Calculated properties

[DFT-PBEsol] ScTi4Co3Pd12 in R3m: D_calc = 10.00 g/cc, energy relative to the most stable decomposition products = 62 meV/atom, DOS(EF) = 0.63 per eV per atom
[r2SCAN+U] Ca4NiO5 in Pmma, No. 51: D_calc = 3.90 g/cc, energy relative to the most stable decomposition products = 43 meV/atom
[DFT-r2SCAN] PtSnTe in Pca21: D_calc = 10.46 g/cc, energy relative to the most stable decomposition products = -93 meV/atom, cohesive energy (E_coh) = 4.28 eV per atom, DOS(EF) = 0.02 per eV per atom
[r2SCAN+rVV10] YZrAsS5 in P21, No. 4: D_calc = 4.23 g/cc, energy relative to the most stable decomposition products = 60 meV/atom, cohesive energy (E_coh) = 5.05 eV per atom
[DFT-r2SCAN] HoCu2O4 in C2/c, No. 15: D_calc = 7.90 g/cc, energy relative to the most stable decomposition products = -49 meV/atom
[DFT-r2SCAN] ZnGeN2 in I-42d: D_calc = 6.09 g/cc, cohesive energy (E_coh) = 4.06 eV per atom
[r2SCAN+U] orthorhombic SrCuO2: D_calc = 5.33 g/cc, energy relative to the most stable decomposition products = -8 meV/atom; vs observed: density 5.32 g/cm³ (single crystal, X-ray density)
[DFT-r2SCAN] La2PtGe2 in I41md, No. 109, NSP calculation: D_calc = 8.32 g/cc, cohesive energy (E_coh) = 5.31 eV per atom, DOS(EF) = 0.533 per eV per atom
[DFT-r2SCAN] Mg2IrO4 in I4/mmm, No. 139: D_calc = 6.99 g/cc, energy relative to the most stable decomposition products = 214 meV/atom, cohesive energy (E_coh) = 5.02 eV per atom, DOS(EF) = 0.33 per eV per atom
[DFT-r2SCAN] MgRu in P4/nmm, No. 129: D_calc = 6.31 g/cc, energy relative to the most stable decomposition products = 102 meV/atom, cohesive energy (E_coh) = 4.02 eV per atom, DOS(EF) = 0.60 per eV per atom
[DFT-r2SCAN] VWSi2 in Cmme, No. 67: D_calc = 8.96 g/cc, energy relative to the most stable decomposition products = 96 meV/atom, cohesive energy (E_coh) = 5.83 eV per atom, DOS(EF) = 0.38 per eV per atom
[r2SCAN+U] Cu2NiO4 in C2/c, No. 15: D_calc = 6.11 g/cc, energy relative to the most stable decomposition products = 143 meV/atom
[r2SCAN+U] LaCu3AlTc3O12 in P21/m, No. 11: D_calc = 6.69 g/cc, energy relative to the most stable decomposition products = 11 meV/atom
[DFT-r2SCAN] Ti3VFe4Co4Si4 in Fm-3m, No. 225: D_calc = 6.95 g/cc, energy relative to the most stable decomposition products = 31 meV/atom, cohesive energy (E_coh) = 5.22 eV per atom, DOS(EF) = 0.39 per eV per atom
[DFT-r2SCAN] ordered Sn0.25Ge0.25Si0.5 in P63mc, No. 186: D_calc = 4.25 g/cc, energy relative to the most stable decomposition products = 109 meV/atom, cohesive energy (E_coh) = 4.01 eV per atom
[DFT-r2SCAN] Mo3B in I-4m2: D_calc = 9.56 g/cc, energy relative to the most stable decomposition products = 4 meV/atom, cohesive energy (E_coh) = 6.03 eV per atom, DOS(EF) = 0.45 per eV per atom
[DFT-r2SCAN] ZrTa2C in P63/mmc, No. 194, NSP calculation: D_calc = 11.95 g/cc, cohesive energy (E_coh) = 7.68 eV per atom, DOS(EF) = 0.882 per eV per atom
[DFT-r2SCAN] TaNiB in Pnma, No. 62: D_calc = 12.79 g/cc, energy relative to the most stable decomposition products = -29 meV/atom, cohesive energy (E_coh) = 6.94 eV per atom, DOS(EF) = 0.08 per eV per atom
[r2SCAN+rVV10] Y3BiO6 in P-1, No. 2: D_calc = 6.22 g/cc, energy relative to the most stable decomposition products = 37 meV/atom, cohesive energy (E_coh) = 6.52 eV per atom
[DFT-r2SCAN] Al2HfN3 in P-3m1, No. 164: D_calc = 6.83 g/cc, cohesive energy (E_coh) = 6.10 eV per atom, DOS(EF) = 0.10 per eV per atom
[DFT-r2SCAN] Li3CoFeS4 in Cm, No. 8: D_calc = 2.67 g/cc, energy relative to the most stable decomposition products = 86 meV/atom, cohesive energy (E_coh) = 3.84 eV per atom
[DFT-r2SCAN] Sr2TaP2 in P-421m, No. 113: D_calc = 5.53 g/cc, energy relative to the most stable decomposition products = 185 meV/atom, cohesive energy (E_coh) = 4.62 eV per atom, DOS(EF) = 0.21 per eV per atom
[DFT-r2SCAN] Ti4NbAl in P3m1, No. 156: D_calc = 5.06 g/cc, energy relative to the most stable decomposition products = 57 meV/atom, cohesive energy (E_coh) = 4.94 eV per atom, DOS(EF) = 0.59 per eV per atom
[r2SCAN+U] NiMoO3 in Pm, No. 6: D_calc = 6.24 g/cc, energy relative to the most stable decomposition products = 84 meV/atom, DOS(EF) = 0.07 per eV per atom
[DFT-r2SCAN] FeAl2 in Fd-3m: D_calc = 4.46 g/cc, energy relative to the most stable decomposition products = 69 meV/atom, cohesive energy (E_coh) = 4.13 eV per atom, DOS(EF) = 0.64 per eV per atom
[DFT-r2SCAN] Mn3TiN3 in P2/m, No. 10: D_calc = 5.75 g/cc, energy relative to the most stable decomposition products = 61 meV/atom, cohesive energy (E_coh) = 5.02 eV per atom, DOS(EF) = 0.33 per eV per atom
[DFT-r2SCAN] MoCoP2 in P63/mmc, No. 194: D_calc = 6.90 g/cc, energy relative to the most stable decomposition products = -13 meV/atom, cohesive energy (E_coh) = 4.89 eV per atom, DOS(EF) = 0.46 per eV per atom
[r2SCAN+U] Ca3MnAsF5 in R-3m, No. 166: D_calc = 3.58 g/cc, energy relative to the most stable decomposition products = 70 meV/atom
[r2SCAN+rVV10] ScTi4P5 in P63/mmc, No. 194: D_calc = 4.06 g/cc, energy relative to the most stable decomposition products = 125 meV/atom, cohesive energy (E_coh) = 5.44 eV per atom, DOS(EF) = 0.57 per eV per atom
[r2SCAN+U] LiFeP2O7 in Aem2, No. 39: D_calc = 2.66 g/cc, energy relative to the most stable decomposition products = 132 meV/atom
[r2SCAN+U] Ti2Ge2O5 in Pmm2, No. 25: D_calc = 4.54 g/cc, energy relative to the most stable decomposition products = 40 meV/atom, DOS(EF) = 0.02 per eV per atom
[DFT-r2SCAN] ZnGa2O2 in P21/c, No. 14: D_calc = 5.53 g/cc, energy relative to the most stable decomposition products = 114 meV/atom, cohesive energy (E_coh) = 3.87 eV per atom, DOS(EF) = 0.07 per eV per atom